bare 4H-SiC(11-20), C atom (bonded to 2 H, O and C) of intact adsorbed EtOH, coverage 0.93 per nm²
functional: r2SCAN ΔSCF on r2SCAN+rVV10 geometries
remark: not checked against measurements; at best metastable, as a reacted form is lower
initial-state part of the C 1s shift (relative to C bonded to 2 H, O and C in gaseous EtOH): 1.68 eV